First-principles data

α-cristobalite SiO2(101) with 4.9 single silanols per nm², etch step (*O)SiF(CH3)2 + HF(g) + H2O(g) → *OH + H2O(g) + SiF2(CH3)2(g) (HF breaking the last Si-O back bond, with H2O as the proton's relay), 1.63 nm² cell by r²SCAN+rVV10 -> zero-point correction to the activation barrier (from the adsorbed state) -0.05 eV, zero-point correction to the transition-state energy (relative to the separated reactants) 0.13 eV, zero-point correction to the co-adsorption energy of both molecules before reaction 0.18 eV, zero-point correction to the reaction energy (from the separated reactants to the separated products) 0.05 eV